CoFe (010) surface [Cmmm, no. 65], 16.1 Å thin film by RPBE -> magnetization M 2.2 μB per atom
Mn2CuSn (100) surface [Ama2, no. 40], 4.3 Å thin film by DFT-LDA -> magnetization M 1.9 μB per atom
rutile-type vanadium(II) fluoride by PBE+U -> magnetization M 1.0 μB per atom
Mn2PtNi [Cmmm, no. 65] by GGA-PBE -> magnetization M 2.1 μB per atom
CdI2-type ferrous bromide [P-3m1, no. 164], two-dimensional structure, number of layers: 1 by RPBE -> magnetization M 1.3 μB per atom
nickel, thin (111)-oriented layer, thickness t ≈ 14 Å by GGA-PBEsol -> magnetization M 0.6 μB per atom
VAlO3 (0001) surface [R-3, no. 148], 18.2 Å thin film by GGA-PBEsol -> magnetization M 0.4 μB per atom
NiAs-type chromium monotelluride (11-20) surface, 10.1 Å thin film by r2SCAN meta-GGA -> magnetization M 2.0 μB per atom